With r2SCAN+rVV10, we obtain for non-crystalline indium tin zinc zirconium oxide (In₀.₃₂Sn₀.₂₈Zn₀.₂Zr₀.₂O₁.₆₄) (remark: a learned potential made the glass) an isochoric specific heat capacity from harmonic phonons at 500 K of 0.467 J/g·K and an isochoric specific heat capacity from harmonic phonons at 600 K of 0.481 J/g·K.
Calculations on non-crystalline SiC₈.₀₉₁ (ρ = 3.115 g/cm³) with r2SCAN+rVV10 (remark: a learned potential made the glass) yield an isochoric specific heat capacity from harmonic phonons at 500 K of 1.15 J/g·K and an isochoric specific heat capacity from harmonic phonons at 600 K of 1.30 J/g·K.
Calculations on non-crystalline Si₃N (ρ = 2.549 g/cm³) with r2SCAN+rVV10 (remark: a learned potential made the glass) yield an isochoric specific heat capacity from harmonic phonons at 500 K of 0.874 J/g·K and an isochoric specific heat capacity from harmonic phonons at 600 K of 0.911 J/g·K.
Calculations on amorphous B50C50 at 2.099 g/cm³ with r2SCAN+rVV10 (remark: a learned potential made the glass) yield an isochoric specific heat capacity from harmonic phonons at 100 K of 0.169 J/g·K, an isochoric specific heat capacity from harmonic phonons at 150 K of 0.363 J/g·K, an isochoric specific heat capacity from harmonic phonons at 200 K of 0.579 J/g·K, an isochoric specific heat capacity from harmonic phonons at 250 K of 0.788 J/g·K, an isochoric specific heat capacity from harmonic phonons at 300 K of 0.979 J/g·K and an isochoric specific heat capacity from harmonic phonons at 400 K of 1.29 J/g·K.
Calculations on non-crystalline Si-N-O (43 at.% N and 10 at.% O, balance Si, ρ = 2.877 g/cm³) with r2SCAN+rVV10 (remark: a learned potential made the glass) yield an isochoric specific heat capacity from harmonic phonons at 100 K of 0.181 J/g·K, an isochoric specific heat capacity from harmonic phonons at 150 K of 0.337 J/g·K, an isochoric specific heat capacity from harmonic phonons at 200 K of 0.480 J/g·K, an isochoric specific heat capacity from harmonic phonons at 250 K of 0.603 J/g·K, an isochoric specific heat capacity from harmonic phonons at 300 K of 0.704 J/g·K and an isochoric specific heat capacity from harmonic phonons at 400 K of 0.854 J/g·K.
Calculations on non-crystalline Se-Sb-S (40 at.% Sb and 13 at.% S, balance Se) with r2SCAN+rVV10 (remark: a learned potential made the glass) yield an isochoric specific heat capacity from harmonic phonons at 500 K of 0.273 J/g·K and an isochoric specific heat capacity from harmonic phonons at 600 K of 0.274 J/g·K.
Calculations on non-crystalline zinc aluminum oxide (Zn₀.₆₂Al₀.₃₈O₁.₁₉) with r2SCAN+rVV10 (remark: a learned potential made the glass) yield an isochoric specific heat capacity from harmonic phonons at 100 K of 0.245 J/g·K, an isochoric specific heat capacity from harmonic phonons at 150 K of 0.359 J/g·K, an isochoric specific heat capacity from harmonic phonons at 200 K of 0.451 J/g·K, an isochoric specific heat capacity from harmonic phonons at 250 K of 0.522 J/g·K, an isochoric specific heat capacity from harmonic phonons at 300 K of 0.575 J/g·K and an isochoric specific heat capacity from harmonic phonons at 400 K of 0.646 J/g·K.
Calculations on non-crystalline hafnium scandium oxide (Hf₀.₅₃Sc₀.₄₇O₁.₇₆₅) with r2SCAN+rVV10 (remark: a learned potential made the glass) yield an isochoric specific heat capacity from harmonic phonons at 500 K of 0.429 J/g·K and an isochoric specific heat capacity from harmonic phonons at 600 K of 0.443 J/g·K.
With DFT (r2SCAN), we obtain for a-Zr-Mo (49 at.% Mo, balance Zr) (remark: a learned potential made the glass) an isochoric specific heat capacity from harmonic phonons at 500 K of 0.262 J/g·K and an isochoric specific heat capacity from harmonic phonons at 600 K of 0.264 J/g·K.
Calculations on amorphous Fe69B18Nb7Ge6 with DFT (r2SCAN) (remark: a learned potential made the glass) yield an isochoric specific heat capacity from harmonic phonons at 500 K of 0.457 J/g·K and an isochoric specific heat capacity from harmonic phonons at 600 K of 0.465 J/g·K.
Calculations on non-crystalline Te-As-Ge (36 at.% As and 24 at.% Ge, balance Te) with r2SCAN+rVV10 (remark: a learned potential made the glass) yield an isochoric specific heat capacity from harmonic phonons at 100 K of 0.191 J/g·K, an isochoric specific heat capacity from harmonic phonons at 150 K of 0.223 J/g·K, an isochoric specific heat capacity from harmonic phonons at 200 K of 0.238 J/g·K, an isochoric specific heat capacity from harmonic phonons at 250 K of 0.246 J/g·K, an isochoric specific heat capacity from harmonic phonons at 300 K of 0.250 J/g·K and an isochoric specific heat capacity from harmonic phonons at 400 K of 0.255 J/g·K.
Calculations on amorphous Hf90Nb10 oxide with r2SCAN+rVV10 (remark: a learned potential made the glass) yield an isochoric specific heat capacity from harmonic phonons at 500 K of 0.335 J/g·K and an isochoric specific heat capacity from harmonic phonons at 600 K of 0.346 J/g·K.
With r2SCAN+rVV10, we obtain for amorphous Hf56Al44 oxide (remark: a learned potential made the glass) an isochoric specific heat capacity from harmonic phonons at 500 K of 0.429 J/g·K and an isochoric specific heat capacity from harmonic phonons at 600 K of 0.447 J/g·K.
With r2SCAN+rVV10, we obtain for non-crystalline Se-Ge-Sn (16 at.% Ge and 12 at.% Sn, balance Se) (remark: a learned potential made the glass) an isochoric specific heat capacity from harmonic phonons at 500 K of 0.296 J/g·K and an isochoric specific heat capacity from harmonic phonons at 600 K of 0.297 J/g·K.
With DFT (r2SCAN), we obtain for a-Fe-B-Co (26 at.% B and 23 at.% Co, balance Fe) (remark: a learned potential made the glass) an isochoric specific heat capacity from harmonic phonons at 100 K of 0.225 J/g·K, an isochoric specific heat capacity from harmonic phonons at 150 K of 0.329 J/g·K, an isochoric specific heat capacity from harmonic phonons at 200 K of 0.394 J/g·K, an isochoric specific heat capacity from harmonic phonons at 250 K of 0.436 J/g·K, an isochoric specific heat capacity from harmonic phonons at 300 K of 0.465 J/g·K and an isochoric specific heat capacity from harmonic phonons at 400 K of 0.499 J/g·K.
With r2SCAN+rVV10, we obtain for amorphous Sb26Ge20S49Se5 (remark: a learned potential made the glass) an isochoric specific heat capacity from harmonic phonons at 500 K of 0.367 J/g·K and an isochoric specific heat capacity from harmonic phonons at 600 K of 0.371 J/g·K.
With r2SCAN+rVV10, we obtain for amorphous SiTe (remark: a learned potential made the glass) an isochoric specific heat capacity from harmonic phonons at 100 K of 0.184 J/g·K, an isochoric specific heat capacity from harmonic phonons at 150 K of 0.228 J/g·K, an isochoric specific heat capacity from harmonic phonons at 200 K of 0.257 J/g·K, an isochoric specific heat capacity from harmonic phonons at 250 K of 0.275 J/g·K, an isochoric specific heat capacity from harmonic phonons at 300 K of 0.287 J/g·K and an isochoric specific heat capacity from harmonic phonons at 400 K of 0.300 J/g·K.
With r2SCAN+rVV10, we obtain for non-crystalline HfAlSiON (21.6 at.% Hf, 13.5 at.% Al, 3.5 at.% Si, 42.9 at.% O and 18.4 at.% N) (remark: a learned potential made the glass) an isochoric specific heat capacity from harmonic phonons at 100 K of 0.125 J/g·K, an isochoric specific heat capacity from harmonic phonons at 150 K of 0.193 J/g·K, an isochoric specific heat capacity from harmonic phonons at 200 K of 0.251 J/g·K, an isochoric specific heat capacity from harmonic phonons at 250 K of 0.296 J/g·K, an isochoric specific heat capacity from harmonic phonons at 300 K of 0.331 J/g·K and an isochoric specific heat capacity from harmonic phonons at 400 K of 0.379 J/g·K.
With r2SCAN+rVV10, we obtain for non-crystalline silicon aluminum magnesium strontium oxide (Si₀.₅₇Al₀.₁₆Mg₀.₁₆Sr₀.₁₁O₁.₆₅) (remark: a learned potential made the glass) an isochoric specific heat capacity from harmonic phonons at 500 K of 0.894 J/g·K and an isochoric specific heat capacity from harmonic phonons at 600 K of 0.946 J/g·K.
With r2SCAN+rVV10, we obtain for non-crystalline Ge-S-Te (27 at.% S and 23 at.% Te, balance Ge) (remark: a learned potential made the glass) an isochoric specific heat capacity from harmonic phonons at 100 K of 0.225 J/g·K, an isochoric specific heat capacity from harmonic phonons at 150 K of 0.271 J/g·K, an isochoric specific heat capacity from harmonic phonons at 200 K of 0.295 J/g·K, an isochoric specific heat capacity from harmonic phonons at 250 K of 0.308 J/g·K, an isochoric specific heat capacity from harmonic phonons at 300 K of 0.316 J/g·K and an isochoric specific heat capacity from harmonic phonons at 400 K of 0.324 J/g·K.
Calculations on non-crystalline B:H (27 at.% H, ρ = 2.136 g/cm³) with r2SCAN+rVV10 (remark: a learned potential made the glass; the glass is under strong stress; the alloy has partly unmixed) yield an isochoric specific heat capacity from harmonic phonons at 100 K of 0.160 J/g·K, an isochoric specific heat capacity from harmonic phonons at 150 K of 0.381 J/g·K, an isochoric specific heat capacity from harmonic phonons at 200 K of 0.655 J/g·K, an isochoric specific heat capacity from harmonic phonons at 250 K of 0.940 J/g·K, an isochoric specific heat capacity from harmonic phonons at 300 K of 1.21 J/g·K and an isochoric specific heat capacity from harmonic phonons at 400 K of 1.64 J/g·K.
With r2SCAN+rVV10, we obtain for non-crystalline SiAlON (21.8 at.% Si, 14.5 at.% Al, 60.5 at.% O and 3.2 at.% N) (remark: a learned potential made the glass) an isochoric specific heat capacity from harmonic phonons at 500 K of 0.986 J/g·K and an isochoric specific heat capacity from harmonic phonons at 600 K of 1.05 J/g·K.
With r2SCAN+rVV10, we obtain for non-crystalline (Ge₀.₆₈Ti₀.₃₂)O₂ (remark: a learned potential made the glass) an isochoric specific heat capacity from harmonic phonons at 100 K of 0.232 J/g·K, an isochoric specific heat capacity from harmonic phonons at 150 K of 0.341 J/g·K, an isochoric specific heat capacity from harmonic phonons at 200 K of 0.426 J/g·K, an isochoric specific heat capacity from harmonic phonons at 250 K of 0.494 J/g·K, an isochoric specific heat capacity from harmonic phonons at 300 K of 0.547 J/g·K and an isochoric specific heat capacity from harmonic phonons at 400 K of 0.620 J/g·K.
With DFT (r2SCAN), we obtain for amorphous Fe59Zr17Si15Ta9 (remark: a learned potential made the glass; some cells are partly ordered) an isochoric specific heat capacity from harmonic phonons at 500 K of 0.355 J/g·K and an isochoric specific heat capacity from harmonic phonons at 600 K of 0.359 J/g·K.